Relaxed structures from a DFT study of Zn on Al's site near the interface of amorphous Al2O3 on amorphous InGa3Zn2O8

They can include metastable forms and reference structures, such as a clean host or a free molecule. Learned potentials proposed many of the starting structures, and made any amorphous part.

A periodic cell (Al52Ga30In10O158Zn20), relaxed in r2SCAN:
270
Lattice="11 0 0 0 11 0 0 0 25.3497" pbc="T T T"
Ga 8.359 3.904 0.233
O 7.86 9.373 0.226
O 0.274 9.901 0.282
In 2.507 3.899 0.436
Zn 7.555 0.325 0.715
Zn 3.595 0.673 0.679
O 5.611 7.193 0.751
Ga 9.577 9.085 0.929
Ga 5.534 5.232 0.963
Ga 3.423 7.339 1.006
O 5.779 3.186 1.209
O 3.677 5.468 1.156
O 8.939 5.462 1.164
In 10.973 6.185 1.25
O 1.502 7.723 1.196
O 8.968 2.819 1.616
O 2.98 2.285 1.676
Zn 10.914 2.862 1.696
O 3.283 10.097 1.724
O 0.349 0.98 1.762
Zn 1.431 9.704 1.901
O 8.973 10.548 2.139
O 6.264 0.346 2.183
O 0.776 4.457 2.324
O 9.857 7.792 2.329
Ga 6.029 2.09 2.622
O 5.995 5.5 2.804
Zn 8.293 6.398 2.777
O 3.912 7.814 2.783
O 7.25 7.99 3.121
Ga 10.278 0.372 3.162
Zn 8.682 3.67 3.283
Ga 5.608 7.281 3.321
Ga 3.837 9.853 3.448
Ga 2.812 2.006 3.458
In 7.277 10.008 3.476
O 0.369 9.826 3.601
O 7.268 2.446 3.947
O 4.638 2.534 3.867
Zn 4.764 4.57 3.911
O 0.941 6.712 3.872
Ga 10.701 8.066 3.963
O 2.851 0.336 4.127
Ga 1.255 4.805 4.078
O 10.001 1.855 4.279
O 8.712 5.233 4.314
Zn 2.786 7.13 4.335
O 5.405 9.763 4.396
O 1.742 2.939 4.58
O 3.095 5.201 4.678
O 8.655 10.676 4.932
O 2.937 8.911 5.043
Zn 1.59 10.345 5.131
Ga 8.305 1.518 5.215
O 5.135 7.216 5.155
Ga 5.483 2.444 5.565
O 5.896 4.255 5.627
O 10.03 7.994 5.641
O 0.515 4.693 5.826
Zn 10.704 2.898 5.863
Ga 4.609 8.849 5.976
O 6.646 1.138 6.116
In 7.807 4.982 6.224
Zn 4.798 5.855 6.41
O 8.756 2.856 6.506
In 2.437 3.858 6.53
Zn 10.745 6.323 6.597
O 4.04 2.429 6.735
In 9.124 9.571 6.7
O 0.54 10.291 6.692
O 4.532 10.443 6.995
O 7.088 9.161 7.209
O 0.955 2.449 7.442
Ga 6.308 10.807 7.395
O 9.193 5.726 7.497
O 1.348 7.045 7.457
O 6.311 6.012 7.646
O 3.639 5.086 7.747
Zn 1.502 0.574 7.767
O 4.213 8.043 7.792
Ga 0.855 8.733 7.763
O 8.852 0.248 8.093
Ga 4.439 1.919 8.45
In 8.041 2.217 8.491
O 10.119 8.829 8.471
O 6.123 1.171 8.702
Zn 2.885 6.699 8.708
Ga 3.858 9.782 8.678
In 6.183 7.822 8.776
O 3.145 0.735 8.894
Ga 5.447 4.83 8.939
O 2.02 9.537 8.888
O 7.128 3.999 9.075
Ga 0.373 2.737 9.211
Zn 8.778 5.132 9.267
O 9.656 3.225 9.542
O 5.495 9.709 9.622
O 0.25 0.875 9.716
O 4.503 3.295 9.661
O 1.615 3.956 9.823
Ga 9.588 10.94 9.801
Ga 9.514 7.904 9.928
O 4.862 6.298 9.961
O 7.788 7.315 9.978
Zn 1.909 0.042 10.365
O 10.071 6.228 10.387
Zn 6.3 0.245 10.566
O 8.208 1.015 10.57
O 2.113 6.924 10.619
Ga 3.085 3.346 10.822
O 9.803 9.477 10.99
In 0.754 5.392 11.199
O 3.01 9.801 11.301
O 2.454 1.746 11.502
In 9.165 2.603 11.679
Zn 7.855 6.312 11.737
Ga 4.444 6.367 11.762
Ga 2.205 8.294 11.886
O 3.538 4.673 12.04
O 5.317 1.031 12.052
O 0.008 3.533 12.07
O 8.203 4.46 12.133
O 6.089 6.904 12.409
Zn 3.676 0.169 12.512
O 10.291 1.048 12.806
Ga 1.065 1.548 12.769
Ga 9.865 9.118 12.848
O 3.505 7.48 12.969
O 8.518 7.841 12.966
O 0.643 8.342 12.989
O 0.677 5.655 13.3
Ga 6.192 1.867 13.399
O 1.968 0.051 13.48
Ga 6.755 8.244 13.533
O 8.037 2.113 13.618
O 5.994 3.679 13.67
Al 0.169 4.069 13.847
Zn 4.112 4.13 13.766
Al 7.836 4.096 13.825
O 6.587 10.041 13.769
O 1.385 2.785 14.034
Al 0.73 7.08 14.276
O 9.726 10.027 14.442
Ga 9.458 0.944 14.575
O 9.545 4.028 14.587
O 7.513 5.614 14.786
Al 3.769 7.515 14.806
O 4.22 5.714 15.005
O 5.534 1.365 15.112
O 5.787 7.623 15.086
O 3.409 9.317 15.084
Al 2.039 10.482 15.122
O 2.121 6.835 15.275
O 10.363 7.294 15.333
Al 6.5 10.849 15.306
O 3.325 3.441 15.513
Al 5.894 5.799 15.617
Al 8.801 6.502 15.716
Al 1.523 2.517 15.809
O 8.091 0.38 15.909
O 10.576 1.913 15.875
O 0.855 4.307 15.854
Al 2.559 5.15 15.851
O 2.344 0.957 16.036
Al 9.986 9.006 15.952
O 0.722 9.667 16.03
O 8.3 8.223 16.085
Al 4.833 2.707 16.16
Al 9.865 3.578 16.372
O 5.863 4.136 16.475
O 5.782 9.815 16.514
Al 6.63 8.223 16.734
Al 4.115 9.371 16.729
O 9.053 5.198 16.926
O 8.165 2.885 16.952
O 4.119 7.659 17.017
O 6.74 6.383 17.174
Al 7.382 4.436 17.359
Al 8.053 1.223 17.471
O 2.659 5.314 17.599
O 4.402 1.959 17.659
O 2.973 10.21 17.654
O 1.642 2.584 17.758
Al 1.219 9.64 17.762
Al 2.777 1.04 17.908
Al 2.948 6.987 18.145
O 10.275 9.136 18.094
O 10.42 3.488 18.187
O 1.489 7.974 18.228
O 6.628 0.632 18.33
Al 1.288 4.35 18.344
O 9.456 0.833 18.48
Al 0.02 1.819 18.523
O 6.938 8.555 18.461
O 0.995 0.231 18.572
O 0.219 5.748 18.589
Al 9.559 5.076 18.947
Al 7.341 6.851 18.928
Al 10.846 7.456 18.949
O 7.605 4.795 19.081
O 9.089 6.885 19.078
Al 5.23 1.576 19.211
Al 9.547 10.262 19.341
Al 6.471 10.08 19.378
O 3.489 0.959 19.668
O 4.822 9.367 19.659
O 3.547 6.809 19.777
O 6.055 2.929 20.132
O 1.977 4.255 20.07
O 6.052 6.455 20.088
O 0.567 1.915 20.24
O 8.053 10.09 20.228
Al 1.083 0.167 20.47
Al 6.238 4.716 20.526
O 5.804 0.48 20.624
Al 4.998 7.844 20.641
O 2.202 9.758 20.592
O 9.876 4.716 20.672
O 0.278 7.518 20.673
Al 3.879 10.496 20.675
Al 3.029 5.507 20.824
O 10.537 10.337 20.766
Al 1.393 3.043 21.249
O 4.458 4.617 21.396
Al 6.657 1.834 21.487
Al 0.126 5.848 21.532
Al 1.82 8.164 21.533
O 6.341 8.585 21.627
O 1.882 6.257 21.929
O 3.68 8.197 21.891
Al 7.698 9.577 21.894
O 8.338 2.354 21.977
O 7.274 4.891 22.035
Al 8.963 4.226 22.148
O 1.099 0.419 22.27
O 2.772 2.46 22.257
O 0.488 3.982 22.4
O 4.006 10.939 22.487
Al 10.717 10.189 22.588
Al 4.213 3.408 22.671
O 9.188 9.065 22.718
O 5.706 2.473 22.849
O 9.86 6.047 22.764
O 7.19 0.104 22.856
Al 2.57 0.832 23.047
O 0.908 8.841 23.038
Al 8.525 1.363 23.466
Al 6.652 5.771 23.453
O 5.076 6.388 23.459
Al 4.286 7.911 23.493
Al 5.462 10.804 23.534
Al 9.319 7.482 23.553
O 10.03 0.483 23.876
O 9.318 3.782 23.949
Al 0.085 3.973 24.079
O 7.652 7.116 24.053
O 5.451 9.145 24.159
O 4.098 3.494 24.433
O 2.954 8.02 24.644
O 2.151 0.559 24.701
Al 5.756 2.603 24.774
O 6.69 4.582 24.835
Al 1.125 8.395 24.784
O 5.17 0.871 24.905
O 7.582 1.92 24.872
O 0.966 5.173 25.004
O 10.337 7.706 24.992
O 0.553 2.601 25.093
Al 6.645 8.197 25.08
Al 0.441 0.755 25.236

A periodic cell (Al103Ga60In20O316Zn41, charge +1), relaxed in HSE06:
540
Lattice="11 11 0 -11 11 0 0 0 25.3497" pbc="T T T"
Ga -2.664 3.888 0.207
O 5.576 7.075 0.181
O -3.169 9.336 0.233
O 7.938 9.498 0.201
Ga -2.589 14.976 0.202
O 0.233 9.903 0.288
O 0.324 20.939 0.273
In 2.474 3.843 0.352
In 2.527 14.915 0.391
O -5.405 7.175 0.691
Zn -3.541 11.258 0.691
Zn -7.389 11.7 0.676
Zn 3.565 11.71 0.68
Zn 7.642 11.423 0.756
Ga -1.464 9.075 0.949
Ga -5.555 15.968 0.938
Ga -1.368 20.124 0.908
O 3.638 5.449 1.044
Ga 3.203 7.266 1.024
Ga 5.537 16.249 0.972
Ga 3.458 18.338 0.985
O -2.134 5.453 1.144
O -2.012 16.525 1.111
O 3.678 16.467 1.145
In -0.123 6.161 1.225
O 1.389 7.69 1.2
O -5.328 14.055 1.229
O 5.792 14.233 1.224
In 0.006 17.216 1.236
O 1.536 18.741 1.191
O -2.035 2.82 1.596
O -2.025 13.895 1.59
Zn -0.074 13.888 1.646
O 0.347 1.019 1.737
Zn -0.086 2.891 1.671
O 0.32 11.984 1.733
O -8.064 13.315 1.681
O 2.944 13.328 1.679
O -7.704 10.152 1.76
O 3.251 10.152 1.767
Zn -9.539 9.702 1.898
Zn 1.393 9.836 1.889
O -2.05 10.532 2.155
O 9.007 10.567 2.156
O -4.758 11.298 2.218
O 6.301 11.387 2.183
O -1.18 7.779 2.339
O 0.727 15.492 2.342
O -1.142 18.839 2.328
O 0.671 4.505 2.367
Ga 6.033 13.119 2.627
O 3.931 7.77 2.664
Ga -4.983 13.03 2.664
O -5.095 16.534 2.676
Zn -2.703 17.468 2.688
O -5.022 5.539 2.81
Zn -2.754 6.389 2.788
O -7.069 7.836 2.759
O 7.117 8.029 2.768
O -3.772 7.996 3.133
Ga -0.753 11.4 3.14
Ga 10.311 11.404 3.147
Zn -2.314 3.659 3.277
Ga 5.579 7.288 3.338
Zn -2.36 14.717 3.254
Ga -5.409 7.306 3.37
In 7.293 9.992 3.412
Ga -7.149 9.897 3.473
Ga 3.848 9.931 3.461
In -3.723 9.993 3.505
Ga -8.196 13.03 3.462
Ga 2.81 13.047 3.466
O 0.346 9.855 3.6
O 0.384 20.858 3.595
O 0.923 6.75 3.923
O -3.719 13.45 3.922
O -6.367 13.54 3.879
O 7.27 13.461 3.948
O 4.638 13.558 3.862
Zn -6.233 15.578 3.9
Zn 4.755 15.595 3.918
O 0.931 17.748 3.875
Ga -0.324 8.092 3.957
Ga -0.293 19.106 3.959
Ga 1.236 4.838 4.09
Ga 1.244 15.835 4.073
O -8.139 11.373 4.156
O 2.866 11.387 4.162
O -1.007 1.832 4.307
O -2.313 5.224 4.309
Zn 2.775 7.154 4.261
O 5.434 9.699 4.336
O -1.012 12.848 4.287
O -2.416 16.304 4.255
Zn 2.785 18.151 4.289
O -5.594 9.748 4.424
O 1.754 2.983 4.581
O 3.095 5.245 4.635
O 1.739 13.973 4.585
O 3.078 16.225 4.661
O 8.58 10.655 4.936
O -8.064 8.927 5.022
O 2.985 8.922 4.967
O -2.392 10.69 4.963
O 5.191 7.206 5.143
Zn 1.595 10.328 5.112
Zn -9.407 10.355 5.137
O -5.898 7.217 5.181
Ga -2.713 12.536 5.212
Ga 8.277 12.504 5.209
O -0.997 8.042 5.637
Ga -5.559 13.466 5.589
Ga 5.458 13.463 5.572
O -5.123 15.27 5.595
O 5.885 15.267 5.63
O -1.006 19.028 5.617
O 0.503 4.705 5.833
O 0.488 15.718 5.806
Zn -0.334 2.92 5.894
Zn -0.32 13.922 5.866
Ga -6.426 8.848 5.993
Ga 4.631 8.841 5.952
O -4.384 12.169 6.109
O 6.612 12.151 6.105
In -3.208 4.97 6.207
In -3.224 16.003 6.191
Zn 4.765 5.857 6.414
Zn 4.788 16.854 6.444
O -2.278 2.847 6.503
In 2.403 3.86 6.537
O -2.277 13.883 6.488
In 2.409 14.884 6.521
Zn -0.273 6.356 6.585
Zn -0.276 17.355 6.584
In -1.905 9.586 6.715
In 9.092 9.578 6.698
O 0.603 10.304 6.709
O 4.021 13.459 6.739
O 0.554 21.307 6.705
O -6.977 13.456 6.765
O -6.491 10.445 7.006
O 4.529 10.437 6.954
O -3.921 9.19 7.25
O 7.066 9.168 7.207
Ga -4.72 10.827 7.372
Ga 6.294 10.819 7.385
O 0.938 2.472 7.46
O -1.831 5.724 7.462
O 1.296 7.085 7.487
O 0.938 13.498 7.451
O -1.844 16.742 7.454
O 1.294 18.084 7.485
O -4.718 16.999 7.644
O 3.583 5.101 7.727
O -4.706 6.009 7.676
O 4.218 8.039 7.741
O 3.582 16.102 7.741
O -6.801 8.053 7.803
Ga 0.845 8.776 7.809
Zn -9.521 11.596 7.802
Zn 1.49 11.634 7.763
Ga 0.833 19.773 7.798
O -2.124 11.283 8.074
O 8.83 11.255 8.085
Ga 4.426 12.935 8.445
O -0.899 8.895 8.502
Ga -6.567 12.925 8.47
In -2.964 13.219 8.48
In 8.032 13.219 8.493
O -0.914 19.869 8.481
Ga 3.855 9.782 8.631
Zn 2.852 6.71 8.694
Ga -7.154 9.791 8.691
O -4.882 12.169 8.698
O 6.109 12.178 8.691
Zn 2.849 17.709 8.7
In -4.837 7.829 8.794
In 6.168 7.819 8.764
O 2.052 9.499 8.94
O -8.984 9.552 8.918
O -7.859 11.747 8.915
O 3.144 11.732 8.868
Ga -5.55 15.835 8.957
Ga 5.461 15.838 8.979
O -3.874 3.993 9.095
O -3.881 14.991 9.073
Ga 0.365 2.748 9.236
Zn -2.219 5.136 9.238
Ga 0.365 13.75 9.233
Zn -2.222 16.125 9.223
O -1.358 3.219 9.529
O -1.36 14.218 9.524
O -5.535 9.701 9.646
O 5.476 9.71 9.587
O 0.248 0.878 9.706
O 0.269 11.878 9.697
O -6.516 14.314 9.659
O 4.482 14.309 9.652
O 1.611 3.962 9.842
Ga -1.39 10.935 9.777
Ga 9.589 10.935 9.782
O 1.609 14.966 9.842
Ga -1.511 7.93 9.942
Ga -1.522 18.918 9.925
O -6.134 6.3 9.985
O 4.857 6.306 9.958
O -3.224 7.322 9.981
O -3.237 18.317 9.97
O -0.933 6.251 10.356
Zn -9.079 11.071 10.398
Zn 1.943 11.053 10.368
O -0.95 17.241 10.354
O 2.116 6.926 10.635
Zn -4.701 11.237 10.571
Zn 6.286 11.246 10.556
O -2.777 11.998 10.558
O 8.215 12.008 10.564
O 2.094 17.931 10.627
Ga 3.079 3.359 10.84
Ga 3.08 14.364 10.836
O -1.199 9.487 11.008
O -1.211 20.479 10.993
In 0.739 5.428 11.171
In 0.728 16.423 11.164
O -8.023 9.806 11.352
O 2.992 9.811 11.36
O -8.554 12.77 11.548
O 2.451 12.768 11.53
In -1.856 2.588 11.67
In -1.863 13.575 11.669
Zn -3.154 17.3 11.744
Zn -3.148 6.313 11.756
Ga 4.448 6.362 11.763
Ga 4.459 17.364 11.786
Ga 2.212 8.288 11.908
Ga 2.208 19.28 11.911
O -0.022 3.554 11.988
O -0.022 14.533 11.982
O 3.57 4.669 12.051
O -5.667 12.015 12.076
O 5.339 12.022 12.069
O 3.57 15.67 12.052
O -2.776 4.455 12.16
O -2.778 15.445 12.155
O -4.906 6.906 12.431
O 6.087 6.9 12.413
Zn 3.7 11.158 12.543
Zn -7.297 11.134 12.554
O -0.677 1.109 12.845
O -0.684 12.093 12.839
Ga 1.097 12.556 12.826
Ga -1.135 20.091 12.844
Ga 1.107 1.554 12.854
Ga -1.126 9.101 12.863
O 3.511 7.461 12.978
O -2.482 7.845 12.97
O 0.65 8.324 13.007
O 3.505 18.462 12.988
O -2.49 18.836 12.956
O 0.639 19.315 12.998
O 0.637 5.649 13.287
O 0.624 16.636 13.277
Ga -4.798 12.852 13.423
Ga 6.209 12.859 13.415
Ga 6.757 8.235 13.539
O -9.001 11.076 13.543
O 1.997 11.085 13.528
Ga -4.238 8.239 13.559
O -2.954 13.1 13.619
O 8.051 13.108 13.621
Al 0.077 4.058 13.704
O -4.988 14.662 13.685
O 6.015 14.665 13.686
Al 0.073 15.043 13.698
Al -3.156 4.085 13.845
Zn 4.139 4.14 13.784
O -4.418 10.032 13.795
O 6.587 10.027 13.784
Al -3.157 15.075 13.841
Zn 4.142 15.14 13.781
O 1.317 2.871 14.084
O 1.318 13.858 14.073
Al 0.729 7.054 14.287
Al 0.721 18.042 14.275
O -1.25 10.022 14.449
O 9.734 10.026 14.421
O -1.431 4.027 14.608
Ga -1.53 11.938 14.591
Ga 9.473 11.951 14.59
O -1.434 15.012 14.602
O -3.47 5.599 14.806
Al -7.238 7.49 14.839
Al 3.771 7.488 14.811
O -3.47 16.594 14.801
O 4.242 5.705 15.031
O 4.239 16.702 15.03
O -5.194 7.61 15.105
O 5.802 7.609 15.093
O -7.601 9.294 15.095
O 3.409 9.29 15.083
Al 2.05 10.471 15.149
O -5.459 12.354 15.128
O 5.55 12.355 15.12
Al -8.956 10.476 15.177
O 2.127 6.786 15.268
O -0.635 7.279 15.342
Al -4.494 10.839 15.33
Al 6.517 10.84 15.315
O 2.112 17.767 15.26
O -0.645 18.279 15.325
O 3.336 3.434 15.517
O 3.335 14.422 15.506
Al -5.089 5.791 15.636
Al -5.086 16.783 15.631
Al -2.198 6.495 15.747
Al -2.201 17.49 15.748
Al 1.492 13.502 15.847
O -0.42 1.909 15.898
Al 1.498 2.528 15.859
Al 2.596 5.134 15.903
O -2.899 11.369 15.912
O 8.106 11.373 15.912
O -0.413 12.893 15.887
Al 2.587 16.114 15.889
Al -1.013 19.995 15.916
Al -1 8.991 15.958
O 0.738 9.642 16.037
O 2.343 11.951 16.048
O 0.703 20.659 16.049
O 0.906 4.291 16.127
O -2.687 8.219 16.093
O -8.671 11.97 16.052
O 0.894 15.266 16.118
O -2.688 19.221 16.089
Al -6.165 13.693 16.179
Al 4.843 13.698 16.167
Al -1.102 3.574 16.402
Al -1.092 14.562 16.398
O -5.219 9.799 16.527
O 5.791 9.807 16.517
O -5.121 15.118 16.484
O 5.876 15.125 16.488
Al -4.356 8.215 16.742
Al 6.635 8.211 16.729
Al -6.884 9.354 16.736
Al 4.127 9.355 16.713
O -1.931 5.183 16.939
O -2.808 13.861 16.947
O -1.927 16.172 16.931
O -2.822 2.873 16.95
O -6.893 7.641 16.996
O 4.142 7.655 17.033
O -4.231 6.373 17.177
O -4.226 17.374 17.166
Al -3.588 15.404 17.345
Al -3.598 4.42 17.36
Al -2.921 12.205 17.477
Al 8.077 12.215 17.476
O 2.74 5.326 17.643
O -8.053 10.194 17.626
O 2.99 10.191 17.644
O 2.719 16.302 17.627
O -6.602 12.931 17.666
O 4.415 12.941 17.66
O 1.648 2.542 17.815
Al 1.233 9.61 17.763
O 1.646 13.514 17.807
Al 1.196 20.617 17.785
Al -8.232 12.02 17.922
Al 2.789 12.018 17.915
O -0.705 9.102 18.084
Al 2.957 17.975 18.148
O -0.709 20.114 18.141
O -0.598 3.464 18.223
Al 1.293 4.351 18.249
Al 2.989 6.992 18.187
O -0.585 14.449 18.226
Al 1.268 15.335 18.237
O 1.496 18.95 18.227
O 1.517 7.959 18.256
O -4.354 11.621 18.328
O 6.647 11.617 18.336
O -4.056 8.534 18.468
O 6.941 8.537 18.452
O -1.517 11.802 18.478
O 9.459 11.815 18.5
Al 0.028 1.813 18.557
O 0.231 5.733 18.592
O -10.01 11.213 18.59
O 1.014 11.173 18.609
Al 0.044 12.789 18.564
O 0.22 16.73 18.583
Al -3.64 6.834 18.932
Al -3.644 17.835 18.916
Al -1.423 5.06 18.952
Al -0.135 7.431 18.959
Al -1.423 16.051 18.961
Al -0.148 18.431 18.955
O -3.385 4.78 19.081
O -1.895 6.867 19.087
O -3.392 15.767 19.062
O -1.906 17.854 19.084
Al -5.775 12.535 19.208
Al 5.246 12.562 19.203
Al -1.42 10.233 19.332
Al -4.511 10.066 19.388
Al 6.491 10.065 19.354
Al 9.555 10.248 19.361
O -6.173 9.361 19.634
O 4.874 9.337 19.739
O -7.498 11.906 19.671
O 3.516 11.931 19.663
O 3.564 6.836 19.832
O 3.577 17.804 19.771
O 1.974 15.239 20.029
O 2.015 4.262 20.053
O -4.935 6.434 20.081
O 6.077 6.449 20.091
O -5.012 13.93 20.126
O 6.081 13.903 20.122
O 8.046 10.04 20.234
O -2.916 10.068 20.213
O 0.586 1.906 20.263
O 0.586 12.855 20.274
Al 1.117 11.106 20.487
Al -9.912 11.161 20.472
Al -4.72 15.702 20.483
Al 6.246 15.696 20.503
Al -5.993 7.828 20.614
O -8.826 9.729 20.57
O -5.147 11.472 20.618
O 5.809 11.465 20.629
O -1.122 4.716 20.682
O 0.298 7.486 20.683
Al 5.04 7.82 20.705
O 2.278 9.713 20.66
Al -7.151 10.428 20.67
Al 3.932 10.511 20.691
O -1.101 15.686 20.687
O 0.284 18.492 20.672
Al 3.037 5.506 20.842
O -0.429 10.271 20.757
Al 3.039 16.475 20.777
O -0.469 21.367 20.784
Al 1.431 3.055 21.223
Al 1.416 14.034 21.211
O 4.464 15.57 21.359
O 4.49 4.723 21.53
Al 0.138 5.819 21.533
Al -4.341 12.847 21.453
Al 6.691 12.816 21.466
Al 0.165 16.813 21.53
Al 1.817 19.142 21.518
Al 1.84 8.11 21.559
O -4.652 8.579 21.579
O 6.365 8.517 21.759
O -7.315 8.239 21.858
Al -3.292 9.55 21.867
Al 7.711 9.568 21.913
O -3.675 15.755 21.911
O 1.925 17.249 21.896
O -3.736 4.869 22.024
O 1.885 6.237 21.951
O 3.74 8.061 22.009
O -2.643 13.263 21.958
O 8.352 13.373 21.953
Al -2.047 4.221 22.13
Al -2.041 15.098 22.093
O 2.778 13.415 22.233
O -8.192 13.468 22.243
O -9.868 11.406 22.27
O 1.104 11.352 22.282
O 0.525 3.983 22.385
O 0.546 14.973 22.384
O -6.986 10.93 22.46
O 4.014 10.913 22.522
Al -0.28 10.142 22.574
Al 4.215 14.365 22.63
Al -0.258 21.211 22.589
O -1.809 9.026 22.695
Al -6.746 14.391 22.67
O -1.769 20.114 22.718
O -1.119 6.006 22.792
O 7.234 11.151 22.829
O -5.276 13.428 22.845
O 5.685 13.38 22.833
O -1.008 17.067 22.811
O -3.796 11.033 22.863
Al -8.4 11.84 23.026
Al 2.556 11.811 23.049
O 0.918 19.839 23.032
O 0.897 8.793 23.051
Al -4.374 5.761 23.419
O -5.935 6.398 23.387
Zn -4.21 16.77 23.396
Al -1.691 7.456 23.536
Al -6.719 7.916 23.455
Al -5.528 10.789 23.495
Al 5.509 11.019 23.525
Al -2.496 12.272 23.453
Al 8.569 12.426 23.458
Al -1.56 18.521 23.524
Al 4.249 8.245 23.631
O -1.681 3.736 23.928
O -0.969 11.439 23.852
O 10.063 11.535 23.881
O -1.684 14.788 23.904
Al 0.074 4.004 24.044
O -3.36 7.093 24.016
Al 0.081 15.01 24.041
O -3.205 18.253 24.048
O -5.548 9.133 24.122
O 5.14 6.731 24.165
O 5.503 9.362 24.217
O -6.86 14.513 24.428
O 4.105 14.526 24.385
O -8.027 8.027 24.633
O 2.909 8.185 24.747
O -8.819 11.618 24.686
O 2.126 11.564 24.703
O -4.34 4.563 24.797
Al 1.046 8.421 24.809
Al -5.178 13.557 24.757
Al 5.752 13.676 24.782
Al 1.162 19.419 24.778
Al 6.797 8.363 24.911
O -5.814 11.837 24.887
O 5.141 11.975 24.944
O -3.402 12.837 24.864
O 7.582 12.958 24.852
O -4.323 15.451 24.917
O 0.941 5.181 25.011
O -0.717 7.711 24.997
Al -4.366 8.175 25.034
O 0.981 16.16 25.013
O -0.6 18.753 25.007
O 0.582 2.643 25.072
O 0.52 13.611 25.053
Al 0.471 0.787 25.217
Al 0.403 11.77 25.192
